[DFT (r2SCAN)] interstitial-site O at the 64° asymmetric boundary joining (8 -9 1 12) and (3 2 -5 -18) grain surfaces in Ru (hcp), site no. 30 of 159 in order of increasing energy from a machine-learning potential, 0.8 solutes per nm²: shortest O-Ru distance = 1.95 Å, Bader charge of the O solute = -0.98 e, Voronoi volume of the O solute = 10.4 Å³